Computed values

the gas-phase ligand exchange ScCp2Cl + Si2H6 → ScHCp2 + SiH3SiH2Cl / ωB97X-D3(BJ) / Sc-H bond length in the first product (bond formed by the reaction): 1.82 angstrom / Mayer bond order of the new Sc-H bond in the first product: 0.96 / net atomic charge of Sc in the first product by Hirshfeld partitioning: 0.40 e / newly formed Si–Cl bond distance in product 2: 2.06 angstrom / second-product Mayer bond order for the newly created Si–Cl bond: 1.11 / q(Si) (Hirshfeld, reaction site, second product): 0.25 e